Task: estimate the PBE result for Cs substituting for Ba (Cs_Ba) in double perovskite Ba2CaOsO6 (substitution level 1/8) (remark: not the ground state; doubtful).
Answer: density of states within about 0.4 eV of the Fermi level 0.430 states/eV per atom and spin polarisation near the Fermi level 49.31 %

Task: estimate the MACE-MPA-0 (machine-learned potential) result for a neutral Na vacancy defect (Vac_Na) (next to 4 Bi and 4 Na) in sodium bismuthide (Na3Bi) (Fm-3m, #225) (Bi-rich environment, 32 atoms per supercell).
Answer: formation energy -0.20 eV

Task: estimate the PBEsol result for As substituting for Se (As_Se) in a sheet of Al2SeS (substitution level 1/9).
Answer: ionization potential 5.51 eV

Q: What does r2SCAN give for a body-centered cubic molybdenum(110) slab (film thickness 8.9 Å)?
A: The density of states within about 0.2 eV of the Fermi level is 0.857 states/eV per atom.

Task: estimate the MACE-MPA-0 (machine-learned potential) result for the Ru-Pt compound Ru11Pt (Pmm2, #25).
Answer: shear modulus (Hill average) 199.0 GPa, Young's modulus (Hill average) 501.0 GPa and Poisson's ratio (Hill average) 0.259

Task: estimate the AM05 result for a two-dimensional crystal of CdTiBr5Cl.
Answer: electron affinity 5.47 eV

Task: estimate the rev-vdW-DF2 result for neutral interstitial F (F_i) in TiMoTe4 (titanium molybdenum telluride) (P-6m2, #187) (24-atom supercell at +1.5% (0001) epitaxial strain).
Answer: density of states within about 0.4 eV of the Fermi level 0.413 states/eV per atom

Q: What does PBE give for a (110)-oriented surface of VNbN2 (vanadium niobium nitride) (Cmc2_1, #36) (film thickness 11.8 Å)?
A: The density of states within about 0.2 eV of the Fermi level is 0.504 states/eV per atom.